DFT results

Aluminum at the mercury position (AlHg) (site 3 of 3) in Zn₅Hg₃S₆Se₂ (P3m1) (1 out of 9) was studied in HSE06 (remark: doubtful: it includes the strain energy of another functional's geometry), where its substitution energy E_sub equals -0.88 eV.

Iodine at the tellurium position (ITe) (site 2 of 3) in ZnCd₂Te₃ (Cc) (1 out of 18) was studied in HSE06 (remark: doubtful: it includes the strain energy of another functional's geometry), where its substitution energy E_sub equals 1.39 eV.

Copper at the zinc position (CuZn) in ZnAu₂At₄ (P4̄2m) (1 out of 4) was studied in r2SCAN, where its substitution energy E_sub equals 1.21 eV.

Within HSE06, beryllium at the silicon position (BeSi) (site 2 of 2) in SiSe₂ (P2₁/c) (1 out of 8) (remark: doubtful: it includes the strain energy of another functional's geometry) is found to have a substitution energy E_sub of 1.02 eV.

Ge substituting for As (site 2 of 2) in In6PAs2Sb3 (P3m1) (1 in 6) was studied in r2SCAN, where its substitution energy E_sub equals 1.19 eV.

Pt substituting for Pd in Ca4PdAg (P4/mcc) (1 in 4) was studied in MS1 (remark: doubtful: it includes the strain energy of another functional's geometry), where its substitution energy E_sub equals -0.52 eV.

Within LDA, Cd substituting for In (next to 10 In and 2 Y) in YIn7 (Fm-3m) (1 in 28) (remark: doubtful: it includes the strain energy of another functional's geometry) is found to have a substitution energy E_sub of 0.11 eV.

Cd substituting for Zn in Sc4AgZn (P4/mmm) (1 in 4) was studied in LDA (remark: doubtful: it includes the strain energy of another functional's geometry), where its substitution energy E_sub equals 0.25 eV.

Copper at the zinc position (CuZn) (site 4 of 4) in Zn₄Hg₂STe₅ (P1) (1 out of 12) was studied in HSE06, where its substitution energy E_sub equals 1.57 eV.

Cd substituting for Ga (site 2 of 2) in InGaSe2 (Pmm2) (1 in 8) was studied in HSE06+D3(BJ) (remark: doubtful: it includes the strain energy of another functional's geometry), where its substitution energy E_sub equals 1.24 eV.

As substituting for S (site 1 of 3) in La3MnGaS7 (P63) (1 in 14) was studied in r2SCAN (remark: not the ground state), where its substitution energy E_sub equals 3.00 eV.

Within r2SCAN, lithium at the mercury position (LiHg) (site 3 of 4) in Zn₃Hg₄Se₂Te₅ (Cm) (1 out of 12) is found to have a substitution energy E_sub of -1.35 eV.

Within BEEF-vdW, tungsten at the molybdenum position (WMo) (8-fold site) in Mo₄Ta (I4/mmm) (1 out of 20) (remark: doubtful: it includes the strain energy of another functional's geometry) is found to have a substitution energy E_sub of -0.01 eV.

Silver at the aluminum position (AgAl) (next to 6 Al and 8 Ru) in Al₃Ru₂ (I4/mmm) (1 out of 15) was studied in SevenNet-0 (machine-learned potential), where its substitution energy E_sub equals 2.81 eV.

Indium at the silicon position (InSi) in SiS₂ (P2₁/c) (1 out of 12) was studied in r²SCAN+D4 (remark: doubtful: it includes the strain energy of another functional's geometry), where its substitution energy E_sub equals 2.01 eV.

Within PBEsol, Sb substituting for S (next to 4 Cd) in Cd3HgS4 (P-4m2) (1 in 16) is found to have a substitution energy E_sub of 2.47 eV.

Within OFR2, indium at the silicon position (InSi) in ZrCo₂Si₂ (I4/mmm) (1 out of 10) (remark: doubtful: it includes the strain energy of another functional's geometry) is found to have a substitution energy E_sub of 2.93 eV.

Barium at the cesium position (BaCs) in WNaCs₂F₆ (Fm3̄m) (1 out of 6) was studied in r2SCAN, where its substitution energy E_sub equals -0.90 eV.

Antimony at the niobium position (SbNb) in Nb₂Ta₆CN₃ (P2/m) (1 out of 4) was studied in PET-OMAD-S (machine-learned potential), where its substitution energy E_sub equals 3.48 eV.

Within PBEsol, hafnium at the molybdenum position (HfMo) in RhMo₂Ti₂ (I4/mmm) (1 out of 10) is found to have a substitution energy E_sub of 0.66 eV.

C substituting for O (site 3 of 4) in LaTaO4 (Cmc21) (1 in 16) was studied in MACE-MPA-0+D3(BJ) (machine-learned potential), where its substitution energy E_sub equals 8.24 eV.

Within r²SCAN+D3(BJ), gallium at the tin position (GaSn) (next to 3 Mg and 6 Yb) in SnMgYb (P31m) (1 out of 9) (remark: doubtful: it includes the strain energy of another functional's geometry) is found to have a substitution energy E_sub of 1.01 eV.

Within PBEsol, carbon at the oxygen position (CO) in ilmenite TiMgO₃ (1 out of 24) is found to have a substitution energy E_sub of 9.22 eV.

Molybdenum at the niobium position (MoNb) in Ru₃Nb₂Ca (P4/mmm) (1 out of 8) was studied in PET-OMat-S (machine-learned potential), where its substitution energy E_sub equals 1.09 eV.